DFT results

Q: What does r²SCAN+rVV10 give for a cluster of 6 Ru atoms on the bare (010) surface of α-MoO3 (most stable configuration found, no reaction with the surface) (remark: this method missed its lab check; may include a change of the surface itself; an atom lies within the surface)?
A: The energy to detach one atom as an isolated adatom is 1.18 eV.

Task: estimate the GGA-PBEsol result for a 6-atom Ta cluster on the bare TiC(100) surface (most stable configuration found, no reaction with the surface) (remark: the same calculation in r2SCAN+rVV10 missed its lab check; a larger cell may hold a lower, longer shape; rests on an intact structure that is metastable against reacting with the surface).
Answer: energy to detach one atom as an isolated adatom 2.03 eV and energy to split into adsorbed clusters of 3 and 3 atoms 2.60 eV

Q: What does GGA-PBEsol give for a 5-atom Mo cluster on the bare GaN(10-10) surface (most stable configuration found, no reaction with the surface) (remark: the same calculation in r2SCAN+rVV10 missed its lab check; rests on an intact structure that is metastable against reacting with the surface)?
A: The energy to detach one atom as an isolated adatom is 2.25 eV and the energy to split into adsorbed clusters of 3 and 2 atoms is 1.98 eV.

Task: estimate the rev-vdW-DF2 result for W_3 cluster on α-cristobalite SiO2(101) with 4.9 single silanols per nm² (most stable configuration found, no reaction with the surface) (remark: the same calculation in r2SCAN+rVV10 missed its lab check; may include a change of the surface itself; rests on an intact structure that is metastable against reacting with the surface).
Answer: energy to detach one atom as an isolated adatom 5.33 eV

Q: What does r²SCAN+rVV10 give for a 6-atom Ru cluster on the bare RuO2(110) surface (most stable configuration found, no reaction with the surface) (remark: this method missed its lab check; the program warned about an electronic state; the slab's magnetism may be an artefact)?
A: The energy to detach one atom as an isolated adatom is 2.09 eV.

Task: estimate the r²SCAN+rVV10 result for a 4-atom Au cluster on bare Ge(100), with buckled dimers (p(2×2)) (lowest form found, unreacted with the surface) (remark: this method missed its lab check; may include a change of the surface itself; an atom lies within the surface; rests on an intact structure that is metastable against reacting with the surface; the flat form isn't level).
Answer: energy to detach one atom as an isolated adatom 0.36 eV

Task: estimate the RPBE result for antimony cluster containing 5 atoms, supported on ruthenium(0001) (most stable configuration found, no reaction with the surface) (remark: the same calculation in r2SCAN+rVV10 missed its lab check; a larger cell may hold a lower, longer shape).
Answer: energy to detach one atom as an isolated adatom -0.11 eV

Q: What does GGA-PBEsol give for 3-atom Ta cluster on a free-standing MoS2 monolayer with 1/16 of the top-layer S atoms removed (most stable configuration found, no reaction with the surface) (remark: the same calculation in r2SCAN+rVV10 missed its lab check; each separated part has a vacancy of its own; rests on an intact structure that is metastable against reacting with the surface; the program warned about an electronic state; the flat form isn't level)?
A: The energy to detach one atom as an isolated adatom is -0.15 eV.

Task: estimate the r²SCAN+rVV10 result for a 4-atom Pt cluster on bare TiN(111), ending in Ti (lowest form found, unreacted with the surface) (remark: this method missed its lab check; a larger cell may hold a lower, longer shape; the program warned about an electronic state; the slab's magnetism may be an artefact).
Answer: energy to detach one atom as an isolated adatom 0.28 eV

Q: What does rev-vdW-DF2 give for monolayer WS2 with an adsorbed Ru_3 cluster (most stable configuration found, no reaction with the surface) (remark: the same calculation in r2SCAN+rVV10 missed its lab check; rests on an intact structure that is metastable against reacting with the surface)?
A: The energy to detach one atom as an isolated adatom is 2.00 eV.

Q: What does GGA-PBEsol give for Ni_6/hydroxylated α-Al2O3(0001) with 15.3 μ-OH per nm² (most stable configuration found, no reaction with the surface) (remark: the same calculation in r2SCAN+rVV10 missed its lab check; may include a change of the surface itself; the program warned about an electronic state; a cluster changed between flat and heaped in this method; the flat form isn't level)?
A: The energy to detach one atom as an isolated adatom is 2.55 eV.

Q: What does GGA-PBEsol give for Ru 4-mer on Si(111) with a complete CH3 termination of one CH3 on every top Si atom (most stable configuration found, no reaction with the surface) (remark: the same calculation in r2SCAN+rVV10 missed its lab check; may include a change of the surface itself; an atom lies within the surface; includes the cost of raising sunken adatoms to the surface; rests on an intact structure that is metastable against reacting with the surface)?
A: The energy to detach one atom as an isolated adatom is -0.58 eV.